amorphous InGaZnO4 of low density (5.53 g/cm³), O atom (bonded to 1 In, 2 Ga and 1 Zn; 3.93 Å from the defect) at an O vacancy holding one H (charge -1; as H on metal; the missing O was bonded to 1 In and 2 Ga; nearest metals Ga at 1.6 Å, In at 2.3 Å, Ga at 2.6 Å, Zn at 3.5 Å and Ga at 3.5 Å); r2SCAN (remark: such values missed their lab check; a learned potential made the glass; metals trap two of the electrons, and in HSE06 such forms are almost never as stable as charge +1; includes a lasting rearrangement of the glass); oxygen-17 quadrupolar coupling C_Q 3.88 MHz; EFG asymmetry parameter η 0.52